{"compound": "hydroxylated m-ZrO2(-111) with 4.5 × 10¹⁴ bridging OH/cm²", "system": "reaction O-H* + HfCl4 → O-HfCl3* + HCl at a full inhibitor layer of butylphosphonic acid (bound by BuPO3H2 + OH* → PC4H10O3* + H2O; 4.5 per nm²), less one molecule per cell,, 1.33 nm² supercell", "method": "r²SCAN+rVV10", "remark": "not checked against measurements; other bonds change too; the reference layer relaxed to a lower form", "reaction energy from the separated reactants to the adsorbed products [eV]": -0.07}
{"compound": "interstitial H in loosely packed, low-density amorphous InGaZnO4 (5.24 g/cm³)", "system": "mean across O sites with 3 In in the first coordination shell", "method": "r²SCAN", "remark": "a learned potential made the glass; not checked against measurements", "relative energy with respect to the average oxygen site, charge +1 [eV]": -0.24}
{"compound": "GaN (wurtzite), Be content 8.33% and Ti content 8.33% of cation sites", "system": "fully relaxed Ga40Be4Ti4N48 supercell, one special quasi-random structure", "method": "r²SCAN", "remark": "not checked against measurements", "a [Å]": 3.169, "c-axis length [Å]": 5.133}
{"compound": "gas-phase reaction WHBr3 → WBr2 + HBr", "method": "ωB97M-V//PBE0-D3(BJ)", "remark": "not checked against measurements; spin-contaminated; the products need a change of spin", "enthalpy of activation at 298 K (one step) [kJ mol⁻¹]": 297.4, "Gibbs free energy of activation at 298 K and 1 bar (one step) [kJ mol⁻¹]": 290, "Gibbs free energy of activation at 500 K and 1 bar (one step) [kJ mol⁻¹]": 286, "Gibbs free energy of activation at 700 K and 1 bar (one step) [kJ mol⁻¹]": 282}
{"compound": "beta-Si3N4", "space_group": "No. 176", "system": "manganese at an interstitial site", "method": "DD-RSH-CAM", "nearest-neighbour Mn–Si distance, charge state -2 [Å]": 2.40, "nearest-neighbour Mn–Si distance, charge state -3 [Å]": 2.41}
{"compound": "amorphous SiO2 with 4.1 OH per nm²", "system": "reaction O-[C3H9Si]* + WF6 → O-WF5* + [C3H9Si]F at a full inhibitor layer of (dimethylamino)trimethylsilane (bound by SiMe3(NMe2) + H* → SiC3H9* + C2H7N; 2.8 per nm²), less one molecule per cell,, 1.45 nm² cell, gas at 10 Pa", "method": "transition-state theory on HSE06-D3(BJ)//r²SCAN+rVV10", "remark": "not checked against measurements; one patch of a glass that a learned potential made; the slab has a lower form; with estimated vibrations", "log10 k_fwd (k_fwd in s⁻¹, adsorbed reactant) at 400 °C": -4.3}
{"compound": "coherent interface of Cu(111) with Ru(0001)", "system": "heterointerface cell of 1:1 surface cells at 0°, Ru lattice strained to fit by -6.5% and -6.5%", "method": "r²SCAN", "remark": "this method missed its lab check; an idealized interface; the partner is strained, as a thick film wouldn't be; a lower structure may exist; the partner has distorted", "work of adhesion, Wad [J/m2]": 3.60}
{"compound": "orthorhombic TiSi2", "space_group": "No. 70", "system": "V_Si–N complex, N with 1 Si and 3 Ti neighbors", "method": "RPBE on rescaled r²SCAN geometries", "remark": "not checked against measurements", "binding energy of interstitial nitrogen to the vacancy excluding ZPE (positive for attraction) [eV]": 1.12, "energy released when the vacancy captures an interstitial N atom (positive if exothermic, with r²SCAN zero-point correction) [eV]": 1.14}
{"compound": "selenium-doped InP (F-43m) with a dopant concentration of 7.3×10²⁰ atoms/cm³ (3.7% of the phosphorus replaced)", "system": "ordered neutral dopants, r2SCAN+rVV10 lattice parameters of the pristine host, spin-orbit coupling neglected", "method": "LAK on r²SCAN geometries", "remark": "the same calculation in HSE06 missed its lab check; the sampled k-points may miss some valleys", "optical effective mass of electrons m*_opt [m_0]": 0.309, "unscreened plasma energy ħω_p [eV]": 1.80}
{"compound": "amorphous In-Ga-Zn oxide (In:Ga:Zn = 2:2:1)", "system": "Ga atom (bonded to 4 O; 3.90 Å from the defect) at interstitial H (charge -1; as a hydroxyl; nearest metals In at 2.6 Å, In at 2.8 Å, In at 2.9 Å, Ga at 3.0 Å and In at 3.1 Å)", "method": "LAK on r²SCAN geometries", "remark": "such values missed their lab check; a learned potential made the glass; the structure isn't a minimum in HSE06; metals trap two of the electrons, and in HSE06 such forms are almost never as stable as charge +1; includes a lasting rearrangement of the glass", "⁷¹Ga C_Q [MHz]": 15.7}
{"compound": "an isolated pair of neutral Cs and Tl atoms", "system": "lowest electronic state found, relative to the separate atoms", "method": "scalar-relativistic MP2", "remark": "not checked against measurements; lacks spin-orbit coupling, which matters here", "potential energy of interaction with the atoms 2 Å apart [eV]": 9.750, "potential energy of interaction with the atoms 2.2 Å apart [eV]": 4.925, "potential energy of interaction with the atoms 2.4 Å apart [eV]": 2.335, "potential energy of interaction with the atoms 2.6 Å apart [eV]": 0.946, "potential energy of interaction with the atoms 2.8 Å apart [eV]": 0.232, "potential energy of interaction with the atoms 3 Å apart [eV]": -0.096}
{"compound": "transition state for the gas-phase silylation reaction Al(CH3)3 + SiH2Cl2 → Al(SiHCl2)(CH3)2 + CH4", "system": "on the singlet potential energy surface", "method": "ωB97X-D3(BJ)", "H-C distance (forming bond) [Å]": 1.51, "H–C Mayer bond order (forming bond)": 0.32}